DFT results

Calculations on a film, in (001) orientation, of AuBiO₂ (gold bismuth oxide) (about 12 Å thick (on the ordered crystal's own axes), with As for the outermost Bi) with r2SCAN yield a calculated band gap E_g of 1.3 eV.
Calculations on an ordered Mg₀.₂Cd₀.₈Se₀.₂Te₀.₈(010) slab (Cm) (4.5 Å film) with HSE06 yield a calculated band gap E_g of 2.9 eV.
With HISS, we obtain for an intermetallic La₂PdAl₆(10-10) slab (P-3m1) (21.0 Å film) a calculated band gap E_g of 0.0 eV.
Calculations on the (010) facet of BiGaSe₃ (bismuth gallium selenide) (P2₁/m) (3.9 Å film) with PBEsol yield a calculated band gap E_g of 2.1 eV.
With PBEsol, we obtain for NbWSiC₃ (Cm) a calculated band gap E_g of 0.0 eV.
With HSE06, we obtain for an intermetallic In₈Sn₃(100) slab (C2/m) (5.1 Å film) a calculated band gap E_g of 0.0 eV.
Calculations on an IrSbAs(110) slab (P2₁/c) (8.5 Å film) with r2SCAN+D3(BJ)-ATM yield a calculated band gap E_g of 0.0 eV. In the lab, bulk IrSbAs (phase not stated) shows a band gap of 0.4 eV (ceramic, thermal gap, approximate, from data up to 800 K, resistivity vs temperature).
With HSE06, we obtain for the (100) surface of CdZn2S3 (Imm2) (9.7 Å film) a calculated band gap E_g of 3.1 eV.
Calculations on a (10-10) film of SnAs (about 10 Å thick, with P for the outermost As) with PBEsol yield a calculated band gap E_g of 0.0 eV.
Calculations on an intermetallic CoPdNi₂(11-20) slab (P-6m2) (3.8 Å film) with HSE06 yield a calculated band gap E_g of 0.0 eV.
With HSE12, we obtain for the (110) facet of CrTiZrN₃ (chromium titanium zirconium nitride) (I4mm) (4.3 Å film) a calculated band gap E_g of 0.0 eV.
With HSE06, we obtain for ZrCoBi (F-43m) a calculated band gap E_g of 1.3 eV.
Calculations on the (010) surface of CsBr3 (Pnma) (16.4 Å film) with HISS+SOC yield a calculated band gap E_g of 3.7 eV.
With HSE12, we obtain for a MoSi2-type OsAl₂(001) slab (8.3 Å film) a calculated band gap E_g of 0.0 eV.
With HSE12s, we obtain for intermetallic Hf₄MoPd₃ (P4/mmm) a calculated band gap E_g of 0.0 eV.
With r2SCAN+D4, we obtain for a B₅N₄P(100) slab (I-4) (6.0 Å film) a calculated band gap E_g of 1.5 eV.